| Formula | Functional | Remark | Electron Schottky barrier [eV] | Hole Schottky barrier [eV] |
|---|---|---|---|---|
| La2Ni3 on O-terminated diamond(001) | r2SCAN with HSE06 band edges | this method failed its lab check | 3.88 | 1.42 |